Computed values

WF6 adsorbed on bare bixbyite-structured In2O3(111), non-dissociative adsorption, θ = 0.56 nm⁻²
functional: r²SCAN+rVV10
remark: at best metastable, as a reacted form is lower in r2SCAN+rVV10
length of the shortest adsorbate-to-surface F-In bond: 2.14 Å
length of the shortest adsorbate-to-surface W-O bond: 1.86 Å
largest change in W-F bond length on adsorption: 0.239 Å